At the RPBE//r2SCAN+rVV10 level, the etch step (*CH2)2(*O)SiF + HF(g) + H2O(g) → (*CH2)2SiF2 + *OH + H2O(g) (HF breaking the Si-O back bond, with H2O as the proton's relay; CH2 in place of two of the site's O neighbours) on hydroxylated (101) face of α-cristobalite (SiO₂) bearing 4.9 Q³ silanols per nm² (1.63 nm² cell) (remark: not checked against measurements; a better way to the gas may need less) shows a desorption energy of the gaseous product of 0.29 eV.
At the B3LYP-D4/C-PCM level, SiH₂(NH₂)-SiH₃ (solvent: water) (before any attack on the bond shown by the dash) shows a Si-Si distance (bond to the leaving group) of 2.358 Å.
According to r2SCAN on r2SCAN+rVV10 geometries, a B atom (bonded to 3 C, and to O of the surface) of intact adsorbed BMe3 on OH/H-terminated Si(100)-(2×1) (one of each per dimer, all OH on the same side of the dimer row) (coverage 0.85 per nm²) (remark: the surface is metastable, as it has a lower form) has a Bader charge of B (ground state) of 2.02 e, a Bader charge of B (with the core hole, counting its charge) of 0.32 e and an adsorbate's gain of Bader electrons with the core hole (which overstates the charge transfer) of 0.30.
At the hybrid DFT (HSE06) level, a Ga vacancy near the Al₂O₃/As-terminated In₀.₅Ga₀.₅As(001) interface (8.3 Å into the In0.5Ga0.5As from interface 1, the upper As-terminated (001) face of In0.5Ga0.5As against Al2O3, at a site bonded to 4 As) (remark: one site in one model; a broken-symmetry spin state) shows a net spin moment (charge state -1) of 0.00 μB, a shortest distance across the vacancy, As-As (charge state -1) of 3.46 Å and a largest Hirshfeld spin of one atom, on As (charge state -1) of 0.50 μB.
At the r2SCAN + harmonic transition-state theory level, Nᵢ migration in IrO₂ in P4₂/mnm (at rest N takes a site of O and pushes that atom out, under 1 bar each of NH3 and H2, as if the solution stayed dilute and no compound formed) (remark: not checked against measurements) shows a log10 of the permeability in atoms/(m s) (100 °C) of -72.0, a log10 of the permeability in atoms/(m s) (400 °C) of -29.1 and a log10 of the permeability in atoms/(m s) (800 °C) of -9.1.
According to HSE06 on r2SCAN geometries, a Ga atom (bonded to 4 O; 3.47 Å from the defect) at an O vacancy holding two H (charge +2; as one H on metal and a hydroxyl; the missing O was bonded to 1 Ga and 2 Zn; nearest metals Ga at 1.9 Å, Zn at 2.0 Å, Zn at 2.5 Å, Ga at 3.3 Å and Zn at 3.4 Å) in In-Ga-Zn oxide (amorphous, 1:1:2 metal atomic ratio) (remark: such values missed their lab check; a learned potential made the glass) has a quadrupole coupling C_Q of ⁷¹Ga of -15.3 MHz.
At the r2SCAN+rVV10 level, the reaction P-O + HBr → P-Br + H-O of one molecule with one P-O bond in borophosphosilicate glass (Si₂₈B₆P₄O₇₅, B:P:Si = 3:2:14) (at one 1.56 Å bond picked for a low transition state, with the attacked P bonded to 4 O, and the leaving O to 1 B and 1 P at an angle of 110° to the bond) (remark: the glass is a bond-switching model; other bonds change too; the highest of 3 saddles; rough, as the saddle's unstable mode wasn't resolved; includes a lasting rearrangement of the glass; a higher saddle may lie on the way) shows a zero-point correction to the transition-state energy (relative to the free gas and the empty glass) of 0.13 eV.
According to r2SCAN+rVV10, the reaction Si-CH3 + CH3OH → Si-OCH3 + CH4 of one molecule with one Si-CH3 bond in amorphous porous organosilicate (SiCOH) with a 2:3 molar ratio of methyl groups to silicon (Si₂₇C₁₈O₄₅H₅₄ structural model) (at one 1.83 Å bond picked as typical, with the attacked Si bonded to 3 O and 1 C, and the leaving C to 3 H and 1 Si at angles of 110°, 110° and 112° to the bond, at the transition state) (remark: the glass is a bond-switching model) has a Bader charge of the attacked Si of 3.19 e, a Bader charge of the leaving C of -0.62 e, a Bader charge of the molecule's O of -1.31 e and a Bader charge of the transferred H of 0.48 e.